First-principles data

Task: estimate the DFT (r2SCAN) result for Cs₂La₂Bi₂S (cesium lanthanum bismuth sulfide) [I4/mmm].
Answer: crystallographic density Dx 5.329 g/cm³, nearest-neighbor distance averaged over all atoms 3.235 Å, unit-cell edge length a 5.618 Å, c 19.62 Å and mean La-site bond distance (CN = 2) 2.809 Å

Task: estimate the DFT (r2SCAN) result for CdSnGe₂P₃As [P1].
Answer: crystallographic density Dx 4.910 g/cm³, nearest-neighbor distance averaged over all atoms 2.423 Å, unit-cell edge length a 6.155 Å, unit-cell parameter b 6.219 Å, c 6.291 Å and mean Sn-site bond distance (CN = 4) 2.677 Å

Task: estimate the DFT (r2SCAN) result for Sr₂CoPt₃Si₄ (strontium cobalt platinum silicide) [P4̄m2].
Answer: crystallographic density Dx 8.654 g/cm³, nearest-neighbor distance averaged over all atoms 2.602 Å, unit-cell edge length a 4.237 Å, c 9.960 Å and mean Co-site bond distance (CN = 4) 2.429 Å

Task: estimate the DFT (PBEsol) result for WCu3 [I4/mmm].
Answer: crystallographic density Dx 12.47 g/cm³, nearest-neighbor distance averaged over all atoms 2.530 Å, unit-cell edge length a 4.148 Å, c 5.795 Å and mean W-site bond distance (CN = 12) 2.658 Å

Task: estimate the HSE06+D3 result for CH₄N₂Se [Pmc2₁].
Answer: crystallographic density Dx 2.126 g/cm³, nearest-neighbor distance averaged over all atoms 1.160 Å, unit-cell edge length a 8.741 Å, unit-cell parameter b 5.700 Å, c 7.715 Å and average first-shell bond length around the Se site 1.867 Å

Task: estimate the DFT (PBEsol) result for the Nb-Mn-Co-Pt compound NbMnCoPt [Pmmm].
Answer: crystallographic density Dx 12.65 g/cm³, nearest-neighbor distance averaged over all atoms 2.631 Å, unit-cell edge length a 3.625 Å, unit-cell parameter b 3.813 Å, c 3.817 Å and mean Nb-site bond distance (CN = 12) 2.653 Å

Task: estimate the DFT (r2SCAN) result for the Sc-Rh compound ScRh [P4/mmm].
Answer: crystallographic density Dx 7.420 g/cm³, nearest-neighbor distance averaged over all atoms 2.780 Å, unit-cell edge length a 3.210 Å, c 3.211 Å and mean Sc-site bond distance (CN = 12) 2.924 Å

Q: What does DFT (r2SCAN) give for Sn₄S₃Te [Amm2]?
A: The crystallographic density Dx is 5.342 g/cm³, the nearest-neighbor distance averaged over all atoms is 2.803 Å, the unit-cell edge length a is 4.167 Å, the unit-cell parameter b is 11.96 Å, the c is 8.713 Å and the mean Sn-site bond distance (CN = 6) is 3.019 Å.

Task: estimate the DFT (PBEsol) result for LaScAl₂O₆ (lanthanum scandium aluminum oxide) [R32].
Answer: crystallographic density Dx 5.436 g/cm³, nearest-neighbor distance averaged over all atoms 1.958 Å, unit-cell edge length a 5.247 Å, c 12.83 Å and mean Sc-site bond distance (CN = 3) 2.097 Å

Q: What does DFT (r2SCAN) give for Lu₃PbC (lutetium lead carbide) [Pm3̄m]?
A: The crystallographic density Dx is 11.42 g/cm³, the nearest-neighbor distance averaged over all atoms is 2.580 Å, the unit-cell edge length a is 4.765 Å and the mean Pb-site bond distance (CN = 12) is 3.369 Å.

Q: What does DFT (PBEsol) give for LaMoN₂ (lanthanum molybdenum nitride) [R3̄m]?
A: The crystallographic density Dx is 8.653 g/cm³, the nearest-neighbor distance averaged over all atoms is 2.254 Å, the unit-cell edge length a is 3.223 Å, the c is 16.82 Å and the mean La-site bond distance (CN = 12) is 2.870 Å.

Q: What does DFT (PBEsol) give for the Mn-Pd-Pt-Ni compound MnPdPt₂Ni₂ [P2/m]?
A: The crystallographic density Dx is 14.14 g/cm³, the nearest-neighbor distance averaged over all atoms is 2.589 Å, the unit-cell edge length a is 4.492 Å, the unit-cell parameter b is 2.688 Å, the c is 6.510 Å and the ∠(a, c) of the conventional cell is 91.49 deg.

Q: What does DFT (r2SCAN) give for KAc2OsSe6 [Fm-3m]?
A: The crystallographic density Dx is 6.820 g/cm³, the nearest-neighbor distance averaged over all atoms is 2.720 Å, the unit-cell edge length a is 10.41 Å and the mean K-site bond distance (CN = 6) is 2.764 Å.

Q: What does DFT (r2SCAN) give for Ca2AgPt3 [R-3m]?
A: The crystallographic density Dx is 11.12 g/cm³, the nearest-neighbor distance averaged over all atoms is 2.879 Å, the unit-cell edge length a is 5.485 Å, the c is 13.30 Å and the mean Ag-site bond distance (CN = 6) is 2.724 Å.

Task: estimate the DFT (r2SCAN) result for LiVPO [Pmma].
Answer: crystallographic density Dx 3.271 g/cm³, nearest-neighbor distance averaged over all atoms 2.024 Å, unit-cell edge length a 5.456 Å, unit-cell parameter b 3.128 Å, c 6.238 Å and mean V-site bond distance (CN = 2) 1.891 Å

Q: What does DFT (r2SCAN) give for the Nb-Au compound NbAu [P4/mmm]?
A: The crystallographic density Dx is 13.85 g/cm³, the nearest-neighbor distance averaged over all atoms is 2.880 Å, the unit-cell edge length a is 2.880 Å, the c is 4.192 Å and the mean Nb-site bond distance (CN = 12) is 2.908 Å.